First-principles data

We ran r2SCAN+rVV10 on a (110) slab of AgAl$_5$Co$_4$ [#123] (8.0 Å slab) and found that its E$_{surf}$ is 2.32 J/m^2.

When a (110) slab of MgSr$_2$Zn [#123] (13.7 Å slab) is calculated with DFT (r2SCAN), the computed E$_g$ is 0.00 eV.

We ran hybrid DFT (HSE06) on a (11$\bar{2}$0) slab of AgGaTe$_2$ [#160] (4.4 Å slab) (remark: doubtful: it includes the strain energy of another functional's geometry) and found that its E$_{surf}$ is 0.08 J/m^2.

When an As atom occupying an O lattice site (AsO) (site 1 of 4) in O$_7$Sn$_2$Sr$_3$ [#63] (site fraction 1/28) is calculated with DFT-PBEsol, the total spin magnetic moment of the cell is 1 μB and the max. atomic spin moment m$_s$ is 0.408 μB.